According to DFT-r2SCAN, an O vacancy near the interface of SiO₂ on polar Al₀.₂₅Ga₀.₇₅N surfaces (d = 1.4 Å into a-SiO₂ from the metal-polar (0001) Al₀.₂₅Ga₀.₇₅N interface (#1), site coordinated by 1 Ga and 2 Si) (remark: one site in one model; one charge is only metastable; includes a wider rearrangement of the stack; not converged with the cell's size; the same calculation in HSE06 missed its lab check) has a transition level above valence band of Al0.25Ga0.75N (0/-1) of 3.06 eV. At the DFT-HSE06 level, V_Ga near the interface of Si₃N₄ on polar Al₀.₂₅Ga₀.₇₅N surfaces (Al₀.₂₅Ga₀.₇₅N side of interface 2, the N-face (0001̄) of Al₀.₂₅Ga₀.₇₅N facing Si₃N₄, 3.9 Å in, 4 N neighbours) (remark: one site in one model; a metastable level; the defect moves or rebonds away from this site; this method missed its lab check) shows a transition level above valence band of Al0.25Ga0.75N (+3/+2) of 1.21 eV, a transition level below conduction band of Al0.25Ga0.75N (+3/+2) of 2.51 eV, a transition level above valence band of amorphous Si3N4 (+3/+2) of 0.78 eV, a transition level below conduction band of amorphous Si3N4 (+3/+2) of 3.67 eV, a transition level above valence band of Al0.25Ga0.75N (+2/+1) of 0.82 eV and a transition level below conduction band of Al0.25Ga0.75N (+2/+1) of 2.90 eV.